formula, system, method, remark, result
the aqueous cleavage of the Si-N bond of Si(NH2)(OH)2-NH2 (a cluster model of silicon nitride) by water (helped by H3PO4), "3 further explicit waters, etchant at 1 mol/L, associative path", r2SCAN-D4/SMD//B3LYP-D4, this method missed its lab check; the change with temperature is unreliable; ωB97M-V's Si-N barriers are far below those from measured etch rates, decadic logarithm of the Eyring–Polanyi rate per bond in s⁻¹ at 80 °C with etchant at 1 mol dm⁻³ 8.5; decadic logarithm of the Eyring–Polanyi rate per bond in s⁻¹ at 160 °C with etchant at 1 mol dm⁻³ 9.4
aqueous-phase silicon–germanium bond oxidation of SiH2(GeH3)-GeH3 (a model cluster for SiGe) with H2O2 as the oxidizing agent and H3O⁺ present, "3 further explicit waters, etchant at 1 mol/L, its parts already together, one-step oxidation", LC-ωPBE-D3(BJ)/SMD//B3LYP-D4, this method missed its lab check; the change with temperature is unreliable; ωB97M-V's barriers for Ge and SiGe are far above those from measured etch rates, log10(k_Eyring/s⁻¹) per bond at 80 °C with 1 mol/L pre-associated etchant -10.6
aqueous cleavage of the Si-O bond of Si((CH2)3NH2)(OH)2-OSiH3 (a cluster model of a low-k film or a silane's monolayer) by water, "3 further explicit waters, in pure water, associative path", PBE0-D3(BJ)/SMD//B3LYP-D4, this method missed its lab check; the change with temperature is unreliable, log10 of the pseudo-first-order Eyring rate constant per bond in s⁻¹ at 80 °C in pure water 1.2; log10 of the pseudo-first-order Eyring rate constant per bond in s⁻¹ at 160 °C in pure water 1.7
ethylenediamine-promoted Si–O bond hydrolysis of the SiO2 cluster model Si(OH)F2-OSiH3 in water, "3 further explicit waters, etchant at 1 mol/L, associative path", LC-ωPBE-D3(BJ)/SMD//B3LYP-D4, this method missed its lab check; the change with temperature is unreliable, decadic logarithm of the Eyring–Polanyi rate per bond in s⁻¹ at 80 °C with etchant at 1 mol dm⁻³ 6.0
wet-etch step in which aqueous HF2⁻ and NH4⁺ together break the Si-O bond of the SiO2 model Si(OH)3-OSiH3, "3 further explicit waters, etchant at 1 mol/L, its parts already together, associative path", LC-ωPBE-D3(BJ)/SMD//B3LYP-D4, this method missed its lab check; the change with temperature is unreliable, log10(k_Eyring/s⁻¹) per bond at 80 °C with 1 mol/L pre-associated etchant 3.2
aqueous-phase hydrolysis of the Ge-Si linkage by water in the GeH(OH)2-SiH3 cluster representing SiGe, "3 further explicit waters, in pure water, direct path with no adduct", PBE0-D3(BJ)/SMD//B3LYP-D4, this method missed its lab check; the change with temperature is unreliable; ωB97M-V's barriers for Ge and SiGe are far above those from measured etch rates, log10 of the pseudo-first-order Eyring rate constant per bond in s⁻¹ at 80 °C in pure water -11.6; log10 of the pseudo-first-order Eyring rate constant per bond in s⁻¹ at 160 °C in pure water -8.7
the aqueous cleavage of the Sc-N bond of Sc(OH)2(H2O)-NHSc(OH)2(H2O) (a cluster model of ScN) by OH⁻, "3 further explicit waters, etchant at 1 mol/L, hydrolysis", ωB97M-V/C-PCM//B3LYP-D4, "this method missed its lab check; the change with temperature is unreliable; the metal has fewer neighbors than in many solids, so may react far more easily than its film; the metal may hold too few waters; ωB97M-V's barriers on metals are below measured ones; forms with a further bridge, which can be much lower, were left out", decadic logarithm of the Eyring–Polanyi rate per bond in s⁻¹ at 80 °C with etchant at 1 mol dm⁻³ 5.9
breaking of the Si-N bond by H2PO4⁻(aq) in SiN_x modeled as the cluster SiF3-N(SiH3)2, "3 further explicit waters, etchant at 1 mol/L, associative path", ωB97M-V/C-PCM//B3LYP-D4, "this method missed its lab check; the change with temperature is unreliable; another path, with a much lower barrier, may be taken instead; ωB97M-V's Si-N barriers are far below those from measured etch rates", decadic logarithm of the Eyring–Polanyi rate per bond in s⁻¹ at 80 °C with etchant at 1 mol dm⁻³ 5.0; decadic logarithm of the Eyring–Polanyi rate per bond in s⁻¹ at 160 °C with etchant at 1 mol dm⁻³ 4.5
the aqueous cleavage of the Si-O bond of SiF3-OSi(OH)3 (a cluster model of SiO2) by water, "3 further explicit waters, in pure water, associative path", DLPNO-CCSD(T)/CBS//B3LYP-D4 plus ωB97M-V/SMD solvation, this method missed its lab check; the change with temperature is unreliable, log10 of the pseudo-first-order Eyring rate constant per bond in s⁻¹ at 80 °C in pure water 5.0; log10 of the pseudo-first-order Eyring rate constant per bond in s⁻¹ at 160 °C in pure water 4.6
aqueous reaction of H3PO4 with B(OH)2-OSi(OH)3 (a model cluster for borosilicate glass) that breaks the B–O bond, "2 further explicit waters, etchant at 1 mol/L, associative path", LC-ωPBE-D3(BJ)/SMD//B3LYP-D4, this method missed its lab check; the change with temperature is unreliable, decadic logarithm of the Eyring–Polanyi rate per bond in s⁻¹ at 80 °C with etchant at 1 mol dm⁻³ 3.2; decadic logarithm of the Eyring–Polanyi rate per bond in s⁻¹ at 160 °C with etchant at 1 mol dm⁻³ 3.0
the aqueous cleavage of the Ge-Ge bond of GeH2(GeH3)-GeH3 (a cluster model of germanium) by two HF, "3 further explicit waters, etchant at 1 mol/L, its parts already together, direct path with no adduct", PBE0-D3(BJ)/SMD//B3LYP-D4, this method missed its lab check; the change with temperature is unreliable; ωB97M-V's barriers for Ge and SiGe are far above those from measured etch rates, log10(k_Eyring/s⁻¹) per bond at 80 °C with 1 mol/L pre-associated etchant -13.2
Y–O bond rupture upon HF2⁻ attack on the Y-silicate model compound Y(OH)2(H2O)-OSi(OH)3 in aqueous media, "3 further explicit waters, etchant at 1 mol/L, a path on which the metal first binds the new group", PBE0-D3(BJ)/SMD//B3LYP-D4, "this method missed its lab check; the change with temperature is unreliable; the metal has fewer neighbors than in many solids, so may react far more easily than its film; the metal may hold too few waters; ωB97M-V's barriers on metals are below measured ones; forms with a further bridge, which can be much lower, were left out", decadic logarithm of the Eyring–Polanyi rate per bond in s⁻¹ at 80 °C with etchant at 1 mol dm⁻³ 7.2